AuCu3 (P63/mmc), Co substituting for Cu, 1 in 18 by r2SCAN+rVV10 => DOS spin polarization near EF -6.86 %, maximum local spin moment 1.946 Bohr magnetons
ZnV2O4 (I41/amd), Mg substituting for Zn, 1 in 4 by r2SCAN meta-GGA (remark: not the ground state) => DOS spin polarization near EF 99.74 %, total spin magnetic moment of the cell 16 Bohr magnetons, maximum local spin moment 1.652 Bohr magnetons
PdEuP(11-20) surface (#194), 4.1 Å slab by GGA-PBEsol => DOS spin polarization near EF 55.58 %, maximum local spin moment 6.637 Bohr magnetons
PdNi2Zn3, (110) film, about 8 Å thick, with Mn for the outermost Ni by GGA-PBEsol => DOS spin polarization near EF -26.89 %, maximum local spin moment 3.470 Bohr magnetons
La2Cr2CSi2 (I4/mmm), (100) surface, 6.0 Å film by GGA-PBEsol => DOS spin polarization near EF 4.91 %, maximum local spin moment 1.465 Bohr magnetons
Ca6FeN5 (P63/mcm) by r2SCAN meta-GGA => DOS spin polarization near EF 99.75 %, maximum local spin moment 2.294 Bohr magnetons
Zn3Pd2Ti(110) surface (#99), 9.0 Å slab by BEEF-vdW => DOS spin polarization near EF 11.44 %, maximum local spin moment 0.775 Bohr magnetons
ZnAuNi2, (100)-cut slab, ≈8-Å-thick layer with the outermost Au substituted by Pt, indices in the ordered crystal's lattice basis by HSE06 hybrid DFT => DOS spin polarization near EF 11.42 %, maximum local spin moment 0.998 Bohr magnetons
ZrScBa2O6 (#225), Mo atom occupying a Zr lattice site (Mo_Zr), 1-in-4 replacement by r2SCAN meta-GGA => DOS spin polarization near EF -29.89 %, maximum local spin moment 0.154 Bohr magnetons
AuEuAs(11-20) surface (#194), 8.8 Å slab by GGA-PBEsol => DOS spin polarization near EF 92.54 %, maximum local spin moment 6.816 Bohr magnetons
Cu2Co(11-20) surface (#187), 7.4 Å slab by r2SCAN meta-GGA (remark: doubtful) => DOS spin polarization near EF -26.43 %
Ba2Ag2CoO2Se2 (I4/mmm), (100) surface, 8.1 Å film by DFT-LDA => DOS spin polarization near EF -64.42 %, maximum local spin moment 2.194 Bohr magnetons
Au5Sn (R32), Mn substituting for Au (next to 9 Au and 3 Sn), 1 in 20 by AM05 => DOS spin polarization near EF -15.64 %, maximum local spin moment 3.989 Bohr magnetons
CuCo3(11-20) surface (#166), 4.9 Å slab by r2SCAN meta-GGA (remark: doubtful) => DOS spin polarization near EF -49.85 %
EuHgPb (P63mc), (10-10) surface, 4.3 Å film by HSE06 hybrid DFT => DOS spin polarization near EF 21.36 %, maximum local spin moment 7.058 Bohr magnetons
EuAu2Ge2 (I4/mmm), (100) surface, 8.8 Å film by HISS => DOS spin polarization near EF 0.09 %, maximum local spin moment 6.997 Bohr magnetons